First-principles data

formula	system	theory	remark	nearest-neighbor distance from the molecule's P to surface H [Å]	net molecular charge in the adsorbed state (Bader partitioning) [e]
OH-terminated amorphous SiO2 (4.1 OH nm⁻²)	(tert-butyl)phosphine adsorbed, 1.45 nm² supercell	r²SCAN+rVV10	one patch of a glass that a learned potential made; the slab has a lower form	2.24	0.10